DFT results

With MS2, we obtain for Ga5N2Sb2As (space group C2) a theoretical bandgap of 0.00 eV.
With PBE+D3, we obtain for monoclinic ordered Mg₀.₅Cd₀.₅Te₀.₇₅Se₀.₂₅ (space group C2, no. 5) a theoretical bandgap of 1.25 eV.
With PET-OMat-S (machine-learned potential), we obtain for tetragonal Pb₂MgSeTe₂ (space group I4mm, no. 107) a mean atomic volume of 30.9 Å^3/atom.
With PBE+D3(BJ), we obtain for trigonal ordered Ge₀.₅SiSn₀.₅C (space group P3m1, no. 156) an average DOS within approximately ±0.4 eV of the Fermi level of 0.111 states/eV per atom.
Calculations on Zn2SSe (space group Cm) with PBE yield a static dielectric constant κ of 10.2.
Calculations on Te at the Se position (next to 3 Hf) in trigonal HfSnSe₄ (space group P3̄m1, no. 164) (1 in 16) with r2SCAN+D3(BJ) yield a substitution energy of 0.91 eV.
With GLLB-SC, we obtain for SnSi2Ge3 (space group I-4m2) a theoretical minimum direct energy gap of 0.502 eV.
Calculations on a neutral missing As atom (next to 2 As, 1 Cd and 1 Zn) in orthorhombic ordered Zn₀.₇₅Cd₀.₂₅As₂ (space group C222, no. 21) (24-atom cell) with r2SCAN yield an average nearest-neighbor outward relaxation at the defect site of -0.100 Å and a largest displacement magnitude among host-lattice atoms of 0.713 Å.
With PET-OMat-S+D3(BJ) (machine-learned potential), we obtain for a sheet of InGaSe2 (space group P3m1) (2 layers) an energy of cleavage of 0.31 J/m^2.
With HSE06@PBE, we obtain for a sheet of HgSbS3 an E_vac − E_VBM of 6.80 eV.
Calculations on orthorhombic Fe₂Co₂PtNi (space group Amm2, no. 38) with MACE-MPA-0 (machine-learned potential) yield a min. optical phonon freq. at Γ (imag. as negative) of 121.9 cm^-1.
Calculations on monoclinic In₅GaSe₆ (space group Cm, no. 8) with PBE+D3(BJ) yield a formation energy per atom of -0.48 eV per atom.
With PBEsol, we obtain for B19 Mg₀.₅Cd₀.₅ a theoretical bandgap of 0.00 eV.
With PBE+D3(BJ), we obtain for an isolated sheet of berndtite (stannic sulfide) (space group P3̄m1, no. 164) (4 layers) an energy of cleavage of 0.34 J/m^2.
With PBEsol+D3(BJ), we obtain for an isolated sheet of monoclinic Bi₄Sb₂Te₉ (space group C2/m, no. 12) (2 layers) an E_vac − E_VBM of 4.75 eV.
Calculations on Sb at the Te position in tetragonal CuBiOTe (space group P4/nmm, no. 129) (1 in 8) with PBE yield a lattice constant a of 4.046 Å, a lattice constant c of 9.828 Å, a mean dopant–neighbour distance over the 4 closest atoms of 2.640 Å and a relative change in volume per atom of 0.236 %.
Calculations on the hexagonal beryllium difluoride (101̄1) surface (space group P6₂22, no. 180) (10.0 Å film) with PBE+D3(BJ) (remark: doubtful: it includes the strain energy of another functional's geometry) yield a surface energy of 0.68 J/m^2.
With WC, we obtain for the trigonal Pb₂SnS₂Se (112̄0) surface (space group P3m1, no. 156) (4.3 Å film) an E_vac − E_VBM of 4.55 eV.
Calculations on monoclinic ordered MgZnSi₀.₅Ge₀.₅S₄ (space group C2/m, no. 12) with r2SCAN yield a lattice constant a of 12.54 Å, a b lattice parameter of 7.249 Å and a lattice constant c of 7.227 Å.
With PBEsol+D3, we obtain for the theta-aluminum(III) oxide (100) surface (17.4 Å film) (remark: doubtful: it includes the strain energy of another functional's geometry) a surface energy of 1.24 J/m^2. In experiments on Al2O3 (phase not stated), the mean surface energy is 0.9 J/m².
Calculations on monoclinic ordered ZrSe₁.₅Te₀.₅ (space group Cm, no. 8) with PBE (remark: doubtful) yield an average DOS within approximately ±0.2 eV of the Fermi level of 0.146 states/eV per atom.
Calculations on an isolated sheet of monoclinic ordered SnS₀.₂₅Se₁.₇₅ (space group Pm, no. 6) (1 layer) with PBE+D3(BJ) yield an energy of cleavage of 0.36 J/m^2.
With HSEsol, we obtain for the trigonal ordered ZnSe₀.₅Te₀.₅ (112̄0) surface (space group P3m1, no. 156) (4.1 Å film) an electron affinity χ of 2.79 eV.
With HSE03, we obtain for a neutral Si vacancy (site 12 of 15) in GeSi15 (space group Cm) (48-atom cell) (remark: doubtful) a net spin magnetisation per cell of 2 μB.